First-principles data

CsCl-type RhIn, point defect Bi(Rh), 1-in-16 replacement
functional: GGA-PBEsol
density of electronic states g(E) within roughly 0.4 eV on either side of the Fermi level: 0.523 states/eV per atom

rhombohedral Pd3Cu4 (R-3), point defect Zn(Pd), x_Zn = 16.7%
functional: MS-B86bl
remark: doubtful: the average over energy may be far from the value at the Fermi level itself, and can even change the other way
density of electronic states g(E) within roughly 0.4 eV on either side of the Fermi level: 0.422 states/eV per atom

monoclinic TaRuSi (P21/m)
functional: vdW-DF2
density of electronic states g(E) within roughly 0.4 eV on either side of the Fermi level: 0.634 states/eV per atom

Sc4GeAsTe2 (P2/m), neutral Ge-on-Sc antisite (next to 1 As, 2 Ge and 3 Te), 32-atom cell
functional: GGA-PBEsol
density of electronic states g(E) within roughly 0.4 eV on either side of the Fermi level: 0.303 states/eV per atom

cubic TiRhCu4 (F-43m), point defect Nb(Ti), 1-in-4 replacement
functional: GGA-PBEsol
density of electronic states g(E) within roughly 0.4 eV on either side of the Fermi level: 0.578 states/eV per atom

rhombohedral Sc2TeSe (R3m), point defect I(Te), x_I = 14.3%
functional: GGA-PBEsol
density of electronic states g(E) within roughly 0.4 eV on either side of the Fermi level: 0.548 states/eV per atom

hexagonal SrPd6Si4 (P-6m2), point defect V(Pd)^{0} (11-fold site), simulation box of 33 atoms
functional: GGA-PBEsol
density of electronic states g(E) within roughly 0.4 eV on either side of the Fermi level: 0.389 states/eV per atom

triclinic NbMoS2Se2 (P-1)
functional: rVV10
remark: doubtful: it relaxed to a cell whose proportions differ from the given one's by over 8%
density of electronic states g(E) within roughly 0.4 eV on either side of the Fermi level: 0.590 states/eV per atom

tetragonal TiNi6Ge (P4/mmm), point defect V(Ni)^{0} (next to 4 Ge and 8 Ni), simulation box of 32 atoms
functional: r²SCAN
density of electronic states g(E) within roughly 0.4 eV on either side of the Fermi level: 0.556 states/eV per atom

trigonal Pt4S4Se3Te (P3m1)
functional: DFT-LDA
density of electronic states g(E) within roughly 0.4 eV on either side of the Fermi level: 0.273 states/eV per atom

orthorhombic SiSn (Fmmm), point defect Li(i)^{0}, simulation box of 48 atoms
functional: GGA-PBEsol
density of electronic states g(E) within roughly 0.4 eV on either side of the Fermi level: 0.213 states/eV per atom

monoclinic InAl2N2As (Cm), point defect N(As)^{0} (next to 3 Al and 1 In), simulation box of 36 atoms
functional: vdW-DF2
density of electronic states g(E) within roughly 0.4 eV on either side of the Fermi level: 0.058 states/eV per atom

TiMn3Ir2Al2 (P-4m2), W substituting for Ti, 1 in 4
functional: r²SCAN
remark: doubtful
density of electronic states g(E) within roughly 0.4 eV on either side of the Fermi level: 0.705 states/eV per atom
spin polarization near E_F: -42.07 %
total spin moment m_s of the cell: 37.03 Bohr magnetons
maximum local spin moment: 3.463 Bohr magnetons

trigonal Fe5Co (P-3m1)
functional: r2SCAN+rVV10
density of electronic states g(E) within roughly 0.4 eV on either side of the Fermi level: 1.346 states/eV per atom

cubic RuCoGaSi (F-43m), point defect Ru(Co)^{0}, simulation box of 32 atoms
functional: HISS
density of electronic states g(E) within roughly 0.4 eV on either side of the Fermi level: 0.140 states/eV per atom

TaRhP (P31m), neutral C interstitial, 27-atom cell
functional: r²SCAN
remark: doubtful: the average over energy may be far from the value at the Fermi level itself, and can even change the other way
density of electronic states g(E) within roughly 0.4 eV on either side of the Fermi level: 0.417 states/eV per atom